When CH3 surface species on a NiAl(100) slab with aluminum termination is calculated with r2SCAN+rVV10//rev-vdW-DF2 (remark: the same calculation in rev-vdW-DF2 missed its lab check on binding energies), the harmonic Gibbs free energy of adsorption at 10 Pa and 200 °C is -1.45 eV, the harmonic Gibbs free energy of adsorption at 10 Pa and 300 °C is -1.22 eV and the harmonic Gibbs free energy of adsorption at 10 Pa and 400 °C is -1.00 eV.
We ran optB88-vdW//rev-vdW-DF2 on atomic Cl adsorbed on Al/Cu-terminated θ-CuAl2(101) (remark: the same calculation in rev-vdW-DF2 missed its lab check on binding energies) and found that its harmonic Gibbs free energy of adsorption at 10 Pa and 200 °C is -2.84 eV, its harmonic Gibbs free energy of adsorption at 10 Pa and 300 °C is -2.64 eV and its harmonic Gibbs free energy of adsorption at 10 Pa and 400 °C is -2.44 eV.